1. low-density non-crystalline InGaZnO4 (mass density 5.24 g/cm³), H atom (neighbours In at 1.75 Å (which has 3 O); nearest O at 2.97 and 2.97 Å) at an O vacancy holding one H (charge 0; as H on metal; the missing O was bonded to 2 In and 2 Zn; nearest metals In at 2.1 Å, Zn at 2.4 Å, In at 2.4 Å, Zn at 2.6 Å and Ga at 4.1 Å): HSE06 on r2SCAN geometries (remark: a learned potential made the glass; this form is never the stable one in HSE06) net s spin on the atom (in its PAW sphere) 0.003 electrons
2. Ga-Zn-O in the amorphous phase (Ga:Zn at. ratio 1:2), Ga atom (neighbours O at 1.87, 1.93, 1.97, 2.00 and 2.02 Å; nearest metal Ga at 2.80 Å; 5.02 Å from the defect) at an O vacancy (charge +1; the missing O was bonded to 4 Zn; nearest metals Zn at 1.7 Å, Zn at 1.7 Å, Zn at 2.2 Å, Zn at 3.2 Å and Zn at 3.3 Å): DFT-r2SCAN (remark: a learned potential made the glass; the structure isn't a minimum in HSE06; this form is never the stable one in HSE06) net s spin on the atom (in its PAW sphere) 0.002 electrons, net p spin on the atom (in its PAW sphere) 0.002 electrons, net d spin on the atom (in its PAW sphere) 0.001 electrons
3. Ga2O3 in the amorphous state, Ga atom (neighbours O at 1.84, 1.86 and 1.89 Å; H at 1.81 Å; nearest metal Ga at 2.73 Å; 1.75 Å from the defect) at an O vacancy holding one H (charge 0; as H on metal; the missing O was bonded to 3 Ga; nearest metals Ga at 1.7 Å, Ga at 1.8 Å, Ga at 1.9 Å, Ga at 3.3 Å and Ga at 3.3 Å): HSE06 on r2SCAN geometries (remark: a learned potential made the glass; this form is never the stable one in HSE06) net s spin on the atom (in its PAW sphere) 0.018 electrons, net p spin on the atom (in its PAW sphere) 0.023 electrons, net d spin on the atom (in its PAW sphere) 0.014 electrons
4. amorphous Ga-Zn oxide (Ga:Zn = 1:1), Zn atom (neighbours O at 1.95, 1.97, 1.98 and 2.00 Å; nearest metal Zn at 2.72 Å; 4.87 Å from the defect) at an O vacancy holding one H (charge 0; as H on metal; the missing O was bonded to 2 Ga and 2 Zn; nearest metals Ga at 1.8 Å, Ga at 1.8 Å, Zn at 2.3 Å, Zn at 2.3 Å and Zn at 3.5 Å): DFT-r2SCAN (remark: a learned potential made the glass; this form is never the stable one in HSE06) net s spin on the atom (in its PAW sphere) 0.004 electrons, net p spin on the atom (in its PAW sphere) 0.003 electrons, net d spin on the atom (in its PAW sphere) 0.001 electrons
5. amorphous In-Ga-Zn oxide (In:Ga:Zn = 1:3:6), Zn atom (neighbours O at 1.96, 2.00, 2.12 and 2.16 Å; H at 1.72 Å; nearest metal Zn at 3.16 Å; 1.72 Å from the defect) at interstitial H (charge 0; as H on metal; nearest metals Zn at 1.7 Å, Zn at 1.7 Å, Ga at 2.5 Å, Zn at 2.9 Å and In at 3.4 Å): LAK on r2SCAN geometries (remark: a learned potential made the glass; the structure isn't a minimum in HSE06; this form is never the stable one in HSE06) net s spin on the atom (in its PAW sphere) -0.002 electrons, net p spin on the atom (in its PAW sphere) 0.018 electrons, net d spin on the atom (in its PAW sphere) 0.051 electrons
6. In-Ga-O in the amorphous phase (In:Ga at. ratio 3:1), In atom (neighbours O at 2.03, 2.09, 2.13 and 2.24 Å; nearest metal In at 2.90 Å; 2.02 Å from the defect) at an O vacancy holding one H (charge 0; as H on metal; the missing O was bonded to 2 In and 1 Ga; nearest metals In at 2.0 Å, In at 2.1 Å, In at 3.4 Å, In at 3.5 Å and In at 3.7 Å): LAK on r2SCAN geometries (remark: a learned potential made the glass; this form is never the stable one in HSE06) net s spin on the atom (in its PAW sphere) 0.050 electrons, net p spin on the atom (in its PAW sphere) 0.058 electrons, net d spin on the atom (in its PAW sphere) 0.012 electrons
7. a-InGaZnO (In:Ga:Zn = 1:3:2), O atom (neighbours Ga at 1.80 Å (which has 4 O), Zn at 1.94 Å (5 O), Zn at 1.95 Å (4 O); 2.33 Å from the defect) at interstitial H (charge 0; as H on metal; nearest metals Zn at 1.9 Å, Zn at 2.5 Å, Ga at 2.5 Å, Zn at 2.7 Å and Ga at 3.0 Å): DFT-r2SCAN (remark: a learned potential made the glass; the structure isn't a minimum in HSE06; this form is never the stable one in HSE06) net s spin on the atom (in its PAW sphere) 0.003 electrons, net p spin on the atom (in its PAW sphere) 0.098 electrons
8. Ga-Zn-O in the amorphous phase (Ga:Zn at. ratio 1:5), Ga atom (neighbours O at 1.82, 1.84 and 1.84 Å; nearest metal Zn at 2.88 Å; 1.71 Å from the defect) with the most spin in its sphere at an O vacancy (charge +1; the missing O was bonded to 1 Ga and 3 Zn; nearest metals Ga at 1.7 Å, Zn at 1.9 Å, Zn at 2.2 Å, Zn at 2.7 Å and Zn at 3.3 Å): DFT-r2SCAN (remark: a learned potential made the glass; the structure isn't a minimum in HSE06; this form is never the stable one in HSE06) net s spin on the atom (in its PAW sphere) 0.025 electrons, net p spin on the atom (in its PAW sphere) 0.056 electrons, net d spin on the atom (in its PAW sphere) 0.017 electrons
9. amorphous In-Ga-Zn oxide (In:Ga:Zn = 1:1:2), Zn atom (neighbours O at 1.90 and 1.95 Å; nearest metal Ga at 2.82 Å; 1.78 Å from the defect) at an O vacancy holding one H (charge 0; as H on metal; the missing O was bonded to 1 Ga and 3 Zn; nearest metals Zn at 1.8 Å, Ga at 1.8 Å, Zn at 2.9 Å, Zn at 3.4 Å and Zn at 3.4 Å): DFT-r2SCAN (remark: a learned potential made the glass; this form is never the stable one in HSE06) net s spin on the atom (in its PAW sphere) 0.058 electrons, net p spin on the atom (in its PAW sphere) 0.056 electrons, net d spin on the atom (in its PAW sphere) 0.015 electrons
10. a-InGaZnO (In:Ga:Zn = 3:1:2), Zn atom (neighbours O at 2.02, 2.06, 2.09, 2.17 and 2.19 Å; H at 1.92 Å; nearest metal Ga at 2.84 Å; 1.92 Å from the defect) at interstitial H (charge 0; as H on metal; nearest metals Zn at 1.9 Å, In at 2.0 Å, Ga at 2.6 Å, In at 2.9 Å and Zn at 3.0 Å): LAK on r2SCAN geometries (remark: a learned potential made the glass; the structure isn't a minimum in HSE06; this form is never the stable one in HSE06) net s spin on the atom (in its PAW sphere) -0.008 electrons, net p spin on the atom (in its PAW sphere) -0.006 electrons, net d spin on the atom (in its PAW sphere) 0.058 electrons
11. In-Zn-O in the amorphous phase (In:Zn at. ratio 1:1), In atom (neighbours O at 2.08, 2.12, 2.19, 2.21, 2.37 and 2.61 Å; nearest metal Zn at 2.96 Å; 5.15 Å from the defect) at an O vacancy (charge +1; the missing O was bonded to 3 In and 1 Zn; nearest metals In at 2.1 Å, In at 2.5 Å, Zn at 2.6 Å, In at 2.9 Å and Zn at 3.4 Å): DFT-r2SCAN (remark: a learned potential made the glass; it may ionize in a larger cell; this form is never the stable one in HSE06) net s spin on the atom (in its PAW sphere) 0.006 electrons, net p spin on the atom (in its PAW sphere) 0.004 electrons, net d spin on the atom (in its PAW sphere) 0.001 electrons
12. a-InGaZnO (In:Ga:Zn = 2:3:1), In atom (neighbours O at 2.10, 2.13, 2.16, 2.21, 2.23 and 2.36 Å; nearest metal Ga at 3.03 Å; 4.51 Å from the defect) at an O vacancy holding one H (charge 0; as H on metal; the missing O was bonded to 2 Ga and 1 Zn; nearest metals Zn at 2.1 Å, In at 2.1 Å, In at 2.5 Å, Ga at 3.2 Å and Ga at 3.6 Å): LAK on r2SCAN geometries (remark: a learned potential made the glass; this form is never the stable one in HSE06) net s spin on the atom (in its PAW sphere) 0.003 electrons, net p spin on the atom (in its PAW sphere) 0.001 electrons, net d spin on the atom (in its PAW sphere) 0.000 electrons
13. In-Zn-O in the amorphous phase (In:Zn at. ratio 1:2), O atom (neighbours Zn at 1.94 Å (which has 4 O), Zn at 1.94 Å (4 O), Zn at 1.99 Å (4 O), In at 2.35 Å (6 O); 2.37 Å from the defect) with the most spin in its sphere at interstitial H (charge 0; as H on metal; nearest metals Zn at 1.8 Å, Zn at 2.0 Å, In at 2.2 Å, Zn at 3.1 Å and Zn at 3.1 Å): LAK on r2SCAN geometries (remark: a learned potential made the glass; the structure isn't a minimum in HSE06; this form is never the stable one in HSE06) net s spin on the atom (in its PAW sphere) 0.005 electrons, net p spin on the atom (in its PAW sphere) 0.181 electrons
14. a-InGaZnO (In:Ga:Zn = 2:1:2), O atom (neighbours Zn at 2.02 Å (which has 3 O), Zn at 2.09 Å (4 O), In at 2.15 Å (5 O), In at 2.18 Å (6 O); 2.74 Å from the defect) at an O vacancy (charge +1; the missing O was bonded to 1 In and 3 Zn; nearest metals Zn at 1.6 Å, Zn at 1.9 Å, In at 2.5 Å, Zn at 3.2 Å and Zn at 3.5 Å): LAK on r2SCAN geometries (remark: a learned potential made the glass; this form is never the stable one in HSE06) net s spin on the atom (in its PAW sphere) 0.004 electrons, net p spin on the atom (in its PAW sphere) 0.029 electrons
15. In-Zn-O in the amorphous phase (In:Zn at. ratio 1:3), In atom (neighbours O at 2.06, 2.20, 2.20, 2.22 and 2.24 Å; nearest metal Zn at 3.39 Å; 5.4 Å from the defect) at an O vacancy (charge +1; the missing O was bonded to 1 In and 3 Zn; nearest metals In at 1.9 Å, Zn at 2.2 Å, Zn at 2.5 Å, Zn at 2.5 Å and In at 3.3 Å): DFT-r2SCAN (remark: a learned potential made the glass; it may ionize in a larger cell; this form is never the stable one in HSE06) net s spin on the atom (in its PAW sphere) 0.004 electrons, net p spin on the atom (in its PAW sphere) 0.000 electrons, net d spin on the atom (in its PAW sphere) 0.000 electrons
16. Ga-Zn-O in the amorphous phase (Ga:Zn at. ratio 2:1), Ga atom (neighbours O at 1.84, 1.85 and 1.97 Å; nearest metal Zn at 2.80 Å; 2.26 Å from the defect) with the most spin in its sphere at an O vacancy (charge +1; the missing O was bonded to 2 Ga and 2 Zn; nearest metals Ga at 2.2 Å, Ga at 2.3 Å, Zn at 2.4 Å, Zn at 2.6 Å and Ga at 3.5 Å): HSE06 on r2SCAN geometries (remark: a learned potential made the glass; this form is never the stable one in HSE06) net s spin on the atom (in its PAW sphere) 0.116 electrons, net p spin on the atom (in its PAW sphere) 0.110 electrons, net d spin on the atom (in its PAW sphere) 0.012 electrons